compound  symmetry  case  theory  remark  result
tetragonal CoPt$_4$Zn intermetallic  P4/mmm  (1 1 0)-oriented surface, 7.7 Å thick  PBEsol  -  mean nearest-neighbour (NN) spacing 2.567 Å; slab thickness between the outermost nuclei 6.192 Å; shortest interatomic distance 2.494 Å
tetragonal Ba$_4$AgZn intermetallic  P4/mmm  -  rMS-RPBEl  -  DOS within ~0.4 eV of E$_F$ 1.015 states/eV per atom
MnCoNi2  I4/mmm  (100) surface, 5.2 Å film  LDA  -  electron work function 4.60 eV
monoclinic La$_4$Ir$_3$RhAu$_2$ intermetallic  Cm  -  r²SCAN  -  DOS within ~0.4 eV of E$_F$ 0.575 states/eV per atom; modulus of rigidity (Hill average) 20.11 GPa; Young's modulus (Voigt–Reuss–Hill average) 56.26 GPa; mixing energy relative to La$_2$Rh$_2$Au and La$_2$Ir$_2$Au in the Cmmm structure 0.566 meV per atom; ν$_H$ 0.399; aggregate compressional wave velocity V$_P$ 3.216 km/s
tetragonal AlBAs$_2$  P$\bar{4}$m2  Si replacing B, 1 of 8 replaced  MN15-L  -  calculated largest energy gap near the Fermi level 0.871 eV; calculated HOMO-LUMO energy gap ΔE$_{HL}$ 0.000 eV
ZrGeO4  I41/a  Se substituting for Ge, 1 in 4  AM05  doubtful: it includes the strain energy of another functional's geometry  ΔE$_{sub}$ 4.80 eV
cubic V$_{15}$Rh intermetallic  Pm$\bar{3}$m  W replacing vanadium (site 4 of 4), 1 of 30 replaced  PBEsol  -  ΔE$_{sub}$ -0.04 eV
tetragonal hafnium germanate  P4/nbm  -  HLE16  doubtful  electron band mass 0.62 m0
Al3B3P4As2  P3m1  neutral As vacancy (4-fold site), 48-atom cell  HSE06  doubtful: the step to a band edge, which was taken from another method's bands, may not hold here  calculated HOMO-LUMO energy gap ΔE$_{HL}$ 0.159 eV
rhombohedral Ba$_2$Pt$_6$GaAs (barium platinum gallium arsenide)  R$\bar{3}$m  -  r²SCAN  -  DOS within ~0.4 eV of E$_F$ 0.367 states/eV per atom
tetragonal Hf$_2$Ti$_2$BiSb (hafnium titanium bismuth antimonide)  I4mm  (1 0 0)-oriented surface, 7.9 Å thick  HISS  -  electron work function 4.02 eV
CaZnSbH  R-3m  (11-20) surface, 4.3 Å film  HISS+SOC  -  E$_{vac}$ − E$_{VBM}$ 5.33 eV
cubic Cu$_7$Ge (copper germanide)  Fm$\bar{3}$m  -  r2SCAN+SOC  doubtful  DOS within ~0.4 eV of E$_F$ 0.292 states/eV per atom
Rb2MgMnF6  Fm-3m  In substituting for Mg, 1 in 4  r²SCAN  -  max. atomic spin moment m$_s$ 4.464 μ_B
monoclinic Bi$_2$Se$_3$O$_{10}$  C2/c  Br replacing Se (4-fold site), 1 of 6 replaced  r²SCAN  -  net magnetic moment of the simulation cell (spin only) 1 μ_B; max. atomic spin moment m$_s$ 0.099 μ_B
hexagonal RbCaCO$_3$F  P$\bar{6}$m2  -  r2SCAN+D3(BJ)-ATM  -  electron band mass 0.57 m0
tetragonal YRh$_2$GaSi (yttrium rhodium gallium silicide)  P4/nmm  (1 0 0)-oriented surface, 8.1 Å thick  r²SCAN  -  mean nearest-neighbour (NN) spacing 2.500 Å; slab thickness between the outermost nuclei 6.334 Å; shortest interatomic distance 2.315 Å
gamma-TiAl  P4/mmm  Co substituting for Al, 1 in 16  vdW-DF-cx  doubtful: it includes the strain energy of another functional's geometry  ΔE$_{sub}$ 0.44 eV
ZrTeS$_4$  -  two-dimensional (2D) nanosheet  WC  -  conduction band minimum below the vacuum level 4.86 eV
monoclinic ordered AlP$_{0.25}$As$_{0.25}$Sb$_{0.5}$  Cm  (0 1 0)-oriented surface, 4.1 Å thick  HSE06  -  mean nearest-neighbour (NN) spacing 2.408 Å; slab thickness between the outermost nuclei 3.098 Å; shortest interatomic distance 2.286 Å
Zr4Al  I4/m  (110) surface, 9.9 Å film  HSE06  -  calculated E$_g$ 0.00 eV
monoclinic ScIBr  P2$_1$/m  -  mBEEF  -  DOS within ~0.2 eV of E$_F$ 0.676 states/eV per atom
orthorhombic Pb$_2$CdS$_3$ (lead cadmium sulfide)  Imm2  (1 0 0)-oriented surface, 8.4 Å thick  r²SCAN  -  surface energy per unit area 0.27 J/m2
orthorhombic Ta$_5$AlSi$_2$ (tantalum aluminum silicide)  Fmmm  In replacing Al, 1 of 4 replaced  r²SCAN  -  lattice constant a 9.366 Å; unit-cell edge length b 9.371 Å; lattice constant c 11.93 Å; average bond length at the dopant site (10 nearest neighbors) 2.854 Å; change in average atomic volume 0.974 %